[rev-vdW-DF2] adlayer of MoCp on Mo(111), slab cell with a surface area of 1.2 nm²: work function at a coverage of 0.8 per nm² = 3.96 eV, mean Bader charge per adsorbate at 0.8 per nm² = -0.09 e, work function at a coverage of 1.7 per nm² = 3.80 eV, mean Bader charge per adsorbate at 1.7 per nm² = -0.14 e, work function at a coverage of 2.5 per nm² = 3.63 eV, mean Bader charge per adsorbate at 2.5 per nm² = -0.38 e
[rev-vdW-DF2] CO* on Ru(10-15), slab cell with a surface area of 1.35 nm²: work function at a coverage of 15.5 per nm² = 6.63 eV, mean Bader charge per adsorbate at 15.5 per nm² = -0.34 e
[r²SCAN+rVV10] bare Cu(111), full inhibitor layer of imidazole (bound by imidazole → C3H3N2* + ½ H2), 1.48 nm² cell, 6.1 molecules per nm²: E_vac − EF = 2.21 eV